According to PBEsol, Ta4Mn (I4/m) has a density of electronic states g(E) within roughly 0.2 eV on either side of the Fermi level of 0.844 states/eV per atom.
According to PBEsol, Sc4FeCo (P4/mmm) has an average volume per atom of 18.2 Å³ per atom.
At the HSE06 level, Fe<sub>2</sub>CoMn<sub>3</sub> (P2/m, No. 10) (P = 4 GPa) shows a calculated band gap of 0.00 eV.
At the r²SCAN level, AgFeSnSe<sub>4</sub> (Imma, No. 74) (remark: doubtful: the average over energy may be far from the value at the Fermi level itself, and can even change the other way) shows a density of electronic states g(E) within roughly 0.4 eV on either side of the Fermi level of 0.259 states/eV per atom and a spin polarization near E<sub>F</sub> of -28.05 %.